With r2SCAN, we obtain for Rh6CrReAs8 (Cm) a magnetic moment of 0.1 μ_B/atom.